Simulation summary

Q: What does B3LYP-D4/C-PCM give for the TS for Hf-O bond breaking by H2O in the Hf(OH)F2-OHf(OH)3 cluster model of HfO2, in water (3 further explicit waters, in pure water, hydrolysis; at this point: Hf-O breaks)?
A: The r(Hf–O_leaving) is 3.226 Å and the magnitude of the imaginary wavenumber is 93 cm^-1.

Task: estimate the LAK on r2SCAN geometries result for a Zn atom (bonded to 5 O; 3.78 Å from the defect) at an O vacancy (charge +2; the missing O was bonded to 2 Ga and 1 Zn; nearest metals Ga at 1.8 Å, Zn at 1.9 Å, Ga at 2.7 Å, In at 3.1 Å and Zn at 3.1 Å) in amorphous In-Ga-Zn oxide (In:Ga:Zn = 1:3:6) (remark: such values missed their lab check; a learned potential made the glass).
Answer: ⁶⁷Zn quadrupolar coupling constant C_Q 6.0 MHz

Q: What does HSE give for a calcium–calcium defect pair (CaAl–CaAl) in 2H-aluminium nitride (charge +1, spin 3/2, about C1 symmetry, nucleus: N with 3 Al at 1.90 to 1.95 Å and 1 Ca at 2.19 Å, 3.46 Å from the atom with the most spin) (remark: the ground state is unsure)?
A: The isotropic ¹⁴N hfcc is 8.18 MHz, the axial part b of the ¹⁴N hyperfine interaction (A∥ = a_iso + 2b) is 11.9 MHz, the CQ(¹⁴N) is 4.98 MHz, the η is 0.03, the net unpaired spin inside the atomic Voronoi polyhedron is 0.745 electrons and the s-orbital spin population in the atom's PAW sphere is 0.018 electrons.

Q: What does HSE give for a tin–oxygen defect pair (SnGa–OAs) in zinc blende gallium monoarsenide (in its lowest form at each charge) (remark: the pair may not be bound)?
A: The lowest of the three principal elastic dipole components, charge +2, Fermi level pinned to the VBM (positive = lattice dilation) is -3.8 eV, the intermediate principal component of the defect elastic dipole in charge state +2, Fermi energy at the valence-band maximum, positive for a defect that expands the host is -3.5 eV and the highest elastic dipole principal value for the defect with charge +2, Fermi level at the top of the valence band (expansion positive) is 7.3 eV.

Q: What does TASK on r2SCAN geometries give for Si:Zn (Fd-3m, [Zn] = 7.7×10²⁰ cm⁻³, 1.56% of Si sites) (periodic array of neutral dopants, at the undoped r2SCAN lattice, no spin-orbit coupling) (remark: the same calculation in HSE06 missed its lab check)?
A: The theoretical hole-induced band gap change in the pristine host (jellium model, equal carrier density) is 0.034 eV, the hole optical effective mass (undoped host, same hole concentration, jellium background) is 0.363 m₀ and the unscreened Drude plasma frequency of the pure host with equivalent jellium-compensated hole doping is 2.42 eV.

Task: estimate the HSE06 on r2SCAN+rVV10 geometries result for an unsupported 8-cation-layer (101) slab cleaved from ferroelectric o-Hf0.5Zr0.5O2 (Pca21) (polar axis c, Hf and Zr in alternate planes, with 1 × (O added as a peroxide) on each face per 37 Å² cell) (remark: this method missed its lab check; it may have no barrier to the lower form; only metastable; the k-mesh can miss a band edge).
Answer: IE from the bulk valence band edge (P⁺ face) 6.97 eV and ionisation energy I from bulk Ev at the surface with negative bound charge 9.33 eV

Q: What does PBEsol on r2SCAN geometries give for substitutional tantalum on the gold site (TaAu) in gold dialuminide (AuAl2) (Fm-3m) (rich limits set by the pure elements or spontaneous vacancies, ignoring other compounds) (remark: not checked against measurements)?
A: The defect formation energy of dissolved Ta, Au-rich chemical potentials, bulk Ta reference is 4.27 eV and the defect formation energy of dissolved Ta, Al-rich chemical potentials, bulk Ta reference is 2.91 eV.

Task: estimate the HSE06 ΔSCF on r2SCAN geometries result for a Ga atom (with a share of the trapped electrons; neighbours O at 1.89, 1.93 and 1.96 Å; H at 2.13 Å; nearest metal Ga at 2.51 Å; 1.59 Å from the defect) at an O vacancy holding one H (charge -1; as H on metal; the missing O was bonded to 3 Ga; nearest metals Ga at 1.6 Å, Ga at 2.1 Å, Ga at 2.2 Å, Zn at 3.2 Å and Ga at 3.6 Å) in Ga-Zn-O in the amorphous phase (Ga:Zn at. ratio 5:1) (remark: not checked against measurements; a learned potential made the glass; metals trap two of the electrons; without the cell's charged background, about 0.2 eV higher per unit of positive charge).
Answer: Ga 2p BE shift vs. mean Ga BE of the defect-free film -0.26 eV

Task: estimate the HSE result for substitutional sodium on the indium site (NaIn) in ZB indium monophosphide (charge -1, spin 1/2, about C3v symmetry, nucleus: In with 4 P at 2.55 to 2.56 Å, 6.18 Å from the atom with the most spin, mean of 3 alike) (remark: the isotropic part lacks core polarization).
Answer: A(¹¹⁵In) principal value (smallest in magnitude) -4.50 MHz, intermediate-magnitude principal value of the ¹¹⁵In hyperfine tensor -5.12 MHz and largest-magnitude principal component of the indium-115 hyperfine interaction 7.66 MHz

Q: What does rev-vdW-DF2 with HSE06 band edges give for a platinum interstitial (Pt_i) in hawleyite (cadmium(II) sulfide) (with the pure elements as reservoirs) (remark: a lower state may be missing; not checked against measurements)?
A: The defect formation enthalpy with the Fermi energy at midgap is 1.80 eV and the defect charge state q (EF at midgap) is 0.00 e.

Task: estimate the rev-vdW-DF2 result for the atomic N adsorbate on the Si-terminated ZrSi2 (021) facet (axes c < a < b, the most weakly bound atom of an adsorbed layer of 9.8 N atoms/nm² (6 per cell), with the others left on the surface, most stable site) (remark: the layer reconstructs the surface, and other reconstructions may be lower).
Answer: wavenumber ν̃ of the lowest of three localised nitrogen vibrations in a static lattice 298 cm^-1, wavenumber ν̃ of the second highest of three localised nitrogen vibrations in a static lattice 405 cm^-1 and ν_max(N) (highest of 3 modes, fixed host) 752 cm^-1

Q: What does HSEsol give for an yttrium–tin defect pair (YHf–SnHf) in monoclinic hafnium dioxide (P2_1/c) (in its lowest form at each charge) (remark: the supercell may bias an open shell's anisotropy; not checked against measurements)?
A: The lowest eigenvalue of the elastic dipole tensor in charge state 0 (positive for lattice expansion) is 6.2 eV, the second-largest principal component of the elastic dipole tensor for charge state 0 (positive if the defect expands the lattice) is 11.7 eV and the maximum eigenvalue of the elastic dipole tensor Pij for q = 0 (positive = expansive) is 16.1 eV.

Q: What does LC-ωPBE-D3(BJ)/SMD//B3LYP-D4 give for the aqueous oxidation of the Si-Ge bond of Si(OH)-Ge at a corner of a ten-atom cage cut from silicon and capped with H, as on a (111) face, with Si elsewhere (a cluster model of SiGe) by HO2⁻ (3 further explicit waters, etchant at 1 mol/L, multistep oxidation) (remark: this method missed its lab check; ωB97M-V's barriers for Ge and SiGe are far above those from measured etch rates)?
A: The Gibbs free energy barrier at 25 °C (largest rise from the reactants or any preceding minimum) is 64.6 kJ mol⁻¹ and the log₁₀(k_TST/s⁻¹) per bond (25 °C, [etchant] = 1 M) is 1.5.

Task: estimate the LDA result for layered hexagonal (held flat) AlN with Mg on 16.7% of the cation sites and Sn on 16.7% of the cation sites (stress-free, one quasi-random Al32Mg8Sn8N48 cell) (remark: not checked against measurements).
Answer: energy referenced to the wurtzite polymorph 193.0 meV per formula unit

Task: estimate the HISS result for a phosphorus–magnesium defect pair (PC–MgSi) in 4H-carborundum (on the quasi-cubic site of C and the quasi-cubic site of Si, net spin 3 μB at charge +2 and 2 μB at charge +1) (remark: the spin is unsure; such barriers missed their lab check, and real ones can be far lower).
Answer: hole capture barrier Eb (classical, CCD, initial charge state q = +1) 0.01 eV and activation barrier for capture of a hole at charge +1, Marcus model 0.01 eV

Task: estimate the r²SCAN result for CuPd (Pm-3m) (in shear on (110) along [1-11], other stresses relaxed) (remark: past the first instability in r2SCAN).
Answer: length of the most stretched Cu–Cu bond at 7% shear strain 3.120 Å, length of the most stretched Cu–Cu bond at 7.9% shear strain 3.141 Å, length of the most stretched Cu–Cu bond at 8.8% shear strain 3.162 Å, length of the most stretched Cu–Cu bond at 10.5% shear strain 3.205 Å, length of the most stretched Cu–Cu bond at 11.4% shear strain 3.227 Å and length of the most stretched Cu–Cu bond at 11.8% shear strain 3.238 Å

Task: estimate the r2SCAN ΔSCF on r2SCAN+rVV10 geometries result for an F atom (bonded to Ta, and to Mo of the surface; one of 3 alike) of intact adsorbed TaF5 on adsorbate-free Mo(110) (coverage 0.89 per nm²) (remark: not checked against measurements; partly dissociated, with a bond stretched by over 18%).
Answer: ΔEB(F 1s) + Φ(adsorbate-free surface), relative to the average over 5 F bonded to Ta in gaseous TaF5 -3.51 eV, initial-state part of the F 1s shift (relative to F bonded to Ta in gaseous TaF5, a mean over 5 such atoms, after adding the adsorbate-free surface's work function) -0.50 eV and final-state (screening) part of the F 1s shift (relative to F bonded to Ta in gaseous TaF5, a mean over 5 such atoms, after adding the adsorbate-free surface's work function) -3.01 eV

Q: What does ωB97M-V/SMD//B3LYP-D4 give for the first transition state in the aqueous cleavage of the Sn-N bond of Sn(OH)3-NHSn(OH)3 (a cluster model of the oxidised surface of a nitride of Sn) by H2O2 (keeping its O-O bond) (3 further explicit waters, etchant at 1 mol/L, a path on which the metal first binds the new group; at this point: Sn-O forms and H transfer)?
A: The Wiberg bond order (WBO) of the tin–nitrogen bond to the leaving group is 0.57, the IAO charge on the central Sn atom is 1.94 e, the IAO atomic charge on the departing N atom is -0.94 e and the Wiberg bond index of the forming Sn–O bond is 0.08.

Task: estimate the LDA + Kubo-Greenwood on PBEsol geometries result for randomly placed Ta atoms on Rh sites in metallic rhodium (Rh) (Fm-3m) (5.8 per 100 lattice sites, atoms at rest, averaged over directions).
Answer: residual electrical resistivity 15.5 μΩ·cm and residual electrical resistivity normalized by defect concentration 2.7 μΩ cm per % of sites

Q: What does r2SCAN+rVV10 give for Ge-doped wurtzite Zn0.67Mg0.33O with Ge on 4.17% of cation sites and charge-compensating vacancies on 4.17% of cation sites (stress-free, one quasi-random Zn28Mg16Ge2O48 cell)?
A: The average effective coordination number of Zn is 3.9, the mean bond length of zinc atoms is 1.968 Å, the average effective coordination number of Mg is 4.0, the mean bond length of magnesium atoms is 1.962 Å, the average effective coordination number of Ge is 3.9 and the mean bond length of germanium atoms is 1.771 Å.

Task: estimate the DLPNO-CCSD(T)/CBS//B3LYP-D4 plus ωB97M-V/SMD solvation result for the aqueous oxidation of the Si-H bond of Si(CH3)3-H (a cluster model of hydrogen-rich SiC or SiCO) by H2O2 (3 further explicit waters, etchant at 1 mol/L, one-step oxidation) (remark: this method missed its lab check; B3LYP-D4 and ωB97M-V disagree, so the saddle may be misplaced).
Answer: Gibbs free energy barrier at 25 °C (largest rise from the reactants or any preceding minimum) 140.9 kJ mol⁻¹ and log₁₀(k_TST/s⁻¹) per bond (25 °C, [etchant] = 1 M) -11.9

Q: What does r²SCAN give for substitutional phosphorus on the sulfur site (PS) in zinc blende ZnS (charge +3, C1 symmetry, atom: the defect's P, with 2 S and 2 Zn as neighbours) (remark: the defect has a further local mode, which wasn't calculated; the cell may be too small)?
A: The Einstein wavenumber ν̃_E in the stiffest direction with the remaining atoms held fixed is 363 cm^-1, the ν̃_E (intermediate-stiffness axis, all other atoms fixed) is 327 cm^-1 and the ν̃_E (softest axis, all other atoms fixed) is 287 cm^-1.

Task: estimate the HSE result for N on O's site next to Sn on Ga's site in β-Ga2O3 (C2/m) (charge +1, spin 1/2, on the Ga site with 6 O at a mean 2.00 Å and the O site with 3 Ga at a mean 1.87 Å, about Cs symmetry, nucleus: Ga with 3 O at 1.82 to 1.85 Å and 1 N at 1.89 Å, 1.89 Å from the atom with the most spin, mean of 2 alike) (remark: the isotropic part lacks core polarization).
Answer: isotropic hf interaction constant a of ⁶⁹Ga -106 MHz and ⁶⁹Ga anisotropic hyperfine parameter b (A∥ = a + 2b) 2.33 MHz

Task: estimate the harmonic transition-state theory on r2SCAN+rVV10//rev-vdW-DF2 result for the reaction Al(CH3CH(CH2)CH3)2(dmap)* → Al(CH3CH(CH2)CH3)(dmap)* + CH3CH(CH2)CH3* on Al/Cu-terminated θ-CuAl2(101) (dmap: 1-dimethylamino-2-propoxide) (remark: the same calculation in rev-vdW-DF2 missed its lab check on barriers).
Answer: log10(k1/s⁻¹), forward step, T = 200 °C 3.7, log10(k1/s⁻¹), forward step, T = 300 °C 5.2, log10(k1/s⁻¹), forward step, T = 400 °C 6.3, log10 of the reverse rate coefficient in s⁻¹ per surface site at 300 °C, for unit coverages of the reacting species -1.2 and log10 γ at 300 °C, γ = reaction probability per gas-surface collision 0.0